DFT results

formula, system, method, remark, shift of the vacuum level from the unmodified surface (against the potential deep in the slab) [eV]
initially bare amorphous Al2O3 surface after substitution of 2 F for each of 7.2 O atoms per nm², 1.11 nm² supercell, r²SCAN+rVV10, "a rebuilt layer, which a real surface needn't reach; one patch of a glass that a learned potential made; the slab may be too thin", 1.05
previously adsorbate-free (100) face of MgO loaded with 0.7 HCl per square nanometer, 1.41 nm² supercell, rev-vdW-DF2//r²SCAN+rVV10, -, 0.85